Calculated properties

Compound & Case & Theory & Remark & Result \\
\hline
amorphous In-Ga-Zn oxide (In:Ga:Zn = 4:2:3) & Zn atom (bonded to 4 O; 3.96 Å from the defect) at an O vacancy holding one H (charge -1; as H on metal; the missing O was bonded to 1 In, 1 Ga and 1 Zn; nearest metals Zn at 1.8 Å, In at 1.8 Å, In at 2.8 Å, In at 2.9 Å and Ga at 3.1 Å) & LAK on r2SCAN geometries & such values missed their lab check; a learned potential made the glass; metals trap two of the electrons, and in HSE06 such forms are almost never as stable as charge +1 & ⁶⁷Zn C_Q 16.2 MHz \\
amorphous GaZnO_x (Ga/Zn = 2/1) & Zn atom (bonded to 4 O; 2.63 Å from the defect) at interstitial H (charge -1; as a hydroxyl; nearest metals Ga at 2.5 Å, Ga at 2.5 Å, Zn at 2.6 Å, Zn at 2.7 Å and Ga at 3.1 Å) & r2SCAN & such values missed their lab check; a learned potential made the glass; metals trap two of the electrons, and in HSE06 such forms are almost never as stable as charge +1; includes a lasting rearrangement of the glass & ⁶⁷Zn C_Q -14.0 MHz; η$_{Q}$ 0.87 \\
a-InGaZnO$_{4}$ (low density, 5.53 g/cc) & Zn atom (bonded to 4 O; to 5 O without the defect; 2.13 Å from the defect) at an O vacancy (charge +2; the missing O was bonded to 1 In, 1 Ga and 1 Zn; nearest metals Ga at 2.0 Å, Zn at 2.1 Å, In at 2.3 Å, Ga at 2.6 Å and Ga at 3.3 Å) & r2SCAN & such values missed their lab check; a learned potential made the glass; includes a lasting rearrangement of the glass & ⁶⁷Zn C_Q 18.1 MHz; η$_{Q}$ 0.36 \\
amorphous In-Ga-Zn oxide (In:Ga:Zn = 1:1:4) & Zn atom (neighbours O at 1.92, 2.00 and 2.12 Å; H at 1.63 Å; nearest metal Ga at 2.93 Å; 1.64 Å from the defect) at an O vacancy holding one H (charge -1; as H on metal; the missing O was bonded to 1 In, 1 Ga and 2 Zn; nearest metals Zn at 1.6 Å, In at 1.6 Å, Zn at 2.1 Å, Zn at 2.4 Å and Ga at 2.9 Å) & LAK on r2SCAN geometries & such values missed their lab check; a learned potential made the glass; it may ionize in a larger cell; metals trap two of the electrons, and in HSE06 such forms are almost never as stable as charge +1; the sign means little, as η is near 1 & ⁶⁷Zn C_Q 24.4 MHz; η$_{Q}$ 0.88 \\
In-Ga-Zn oxide (amorphous, 3:1:2 metal atomic ratio) & Zn atom (bonded to 4 O at 1.90 to 2.07 Å), defect-free, quenched sample 6 & LAK on r2SCAN geometries & such values missed their lab check; a learned potential made the glass & ⁶⁷Zn C_Q 19.0 MHz \\
In-Ga-Zn oxide (amorphous, 1:1:2 metal atomic ratio) & Zn atom (bonded to 4 O; 2.74 Å from the defect) at interstitial H (charge -1; as H on metal; nearest metals Zn at 1.7 Å, Zn at 1.9 Å, In at 2.2 Å, Zn at 2.7 Å and Ga at 3.5 Å) & LAK on r2SCAN geometries & such values missed their lab check; a learned potential made the glass; usually not the lowest form at this charge & ⁶⁷Zn C_Q 25.1 MHz \\
amorphous InZnO_x (In/Zn = 1/3) & Zn atom (neighbours O at 1.86, 1.92 and 2.01 Å; nearest metal Zn at 2.91 Å; 2.82 Å from the defect) at interstitial H (charge +1; as a hydroxyl; nearest metals Zn at 2.3 Å, In at 2.7 Å, Zn at 2.7 Å, Zn at 2.8 Å and In at 2.8 Å) & HSE06 on r2SCAN geometries & such values missed their lab check; a learned potential made the glass & ⁶⁷Zn C_Q 42.6 MHz; η$_{Q}$ 0.48 \\
amorphous In-Ga-Zn oxide (In:Ga:Zn = 1:3:2) & Zn atom (bonded to 4 O; 3.49 Å from the defect) at an O vacancy holding one H (charge -1; as H on metal; the missing O was bonded to 1 In, 1 Ga and 2 Zn; nearest metals Zn at 1.4 Å, Ga at 1.6 Å, Zn at 2.3 Å, In at 2.4 Å and Ga at 3.4 Å) & r2SCAN & such values missed their lab check; a learned potential made the glass; it may ionize in a larger cell; metals trap two of the electrons, and in HSE06 such forms are almost never as stable as charge +1 & ⁶⁷Zn C_Q 19.7 MHz; η$_{Q}$ 0.44 \\
In-Ga-Zn oxide (amorphous, 1:2:1 metal atomic ratio) & Zn atom (bonded to 5 O at 1.97 to 2.28 Å), defect-free, quenched sample 2 & HSE06 on r2SCAN geometries & such values missed their lab check; a learned potential made the glass & ⁶⁷Zn C_Q 22.9 MHz \\
amorphous In-Ga-Zn oxide (In:Ga:Zn = 2:1:2) & Zn atom (bonded to 4 O and 1 H; to 4 O without the defect; 1.94 Å from the defect) at interstitial H (charge -1; as H on metal; nearest metals Zn at 1.5 Å, Zn at 1.9 Å, Zn at 2.3 Å, In at 2.7 Å and Zn at 3.3 Å) & r2SCAN & such values missed their lab check; a learned potential made the glass; usually not the lowest form at this charge; includes a lasting rearrangement of the glass & ⁶⁷Zn C_Q -18.1 MHz; η$_{Q}$ 0.40 \\
amorphous InZnO_x (In/Zn = 1/5) & Zn atom (bonded to 4 O; 3.50 Å from the defect) at an O vacancy holding one H (charge +1; as H on metal; the missing O was bonded to 1 In and 3 Zn; nearest metals Zn at 1.9 Å, Zn at 2.0 Å, In at 2.4 Å, Zn at 2.8 Å and Zn at 3.1 Å) & HSE06 on r2SCAN geometries & such values missed their lab check; a learned potential made the glass & ⁶⁷Zn C_Q 14.2 MHz \\
amorphous In-Ga-Zn oxide (In:Ga:Zn = 5:1:6) & Zn atom (bonded to 4 O at 1.96 to 2.02 Å), defect-free, quenched sample 2 & r2SCAN with semicore states & such values missed their lab check; a learned potential made the glass; the sign means little, as η is near 1 & ⁶⁷Zn C_Q 18.9 MHz \\